DFT results

r2SCAN predicts that the calcium silver copper silicide CaAgCuSi2 [No. 22] has an average DOS within approximately ±0.4 eV of the Fermi level of 0.302 states/eV per atom.